Simulation summary

| formula | symmetry | system | method | net magnetic moment [μB per atom] |
|---|---|---|---|---|
| Mn4Rh4Ir3RuSi4 | P-43m | - | HISS | 1.20 |
| Sc3VO6 | R3 | - | DFT-HSE06 | 0.20 |
| NpRu2Si2 | I4/mmm | - | WC | 0.69 |
| Cs2NaMnClF5 | I4mm | - | DFT-HSE06 | 0.40 |
| MgMn₃Hg₂Te₆ | C2 | on the lattice of MgCd3Hg2Te6 | DFT-PBEsol | 1.25 |
| FePbGe | Ima2 | - | MS-PBEl | 0.79 |
| CrAu₅ | C2/m | - | optB88-vdW | 0.00 |
| Co₂RuNi₂Al₅ | P4mm | -1.5% uniaxial strain along [001] | N12 | 0.02 |
| Sc₂CrPt₉ | P4/mmm | - | vdW-DF2 | 0.19 |
| ZnCoO₂ | Pmmm | - | DFT-PBEsol | 0.00 |
| Co2Cu2Ni | P-1 | - | DFT-PBEsol | 0.75 |
| CrMoB₄ | P6/mmm | - | MS-PBEl | 0.35 |
| Co₅AlSi₄ | P4/mmm | - | OFR2 | 0.38 |
| InMnGaBr6 | P312 | - | B3LYP | 0.56 |
| Ru₂Co₂Ni₅ | C2/m | - | BEEF-vdW | 0.59 |
| Ni₂MnTaO₆ | R3 | - | AM05 | 0.40 |